Calculated properties

CH3-functionalized a-SiO2 with 4.1 Si-CH3 sites per nm², Si atom (in a molecule with no bond to the surface; bonded to 4 O) of intact adsorbed Si(OEt)4, coverage = 0.69/nm2 by r2SCAN+rVV10 (remark: one small patch, and a learned potential made the glass) → distance from Si to its nearest bonded O neighbour 1.62 Å, longest Si-O bond distance 1.63 Å, height relative to the topmost heavy atom of the surface before adsorption 1.4 Å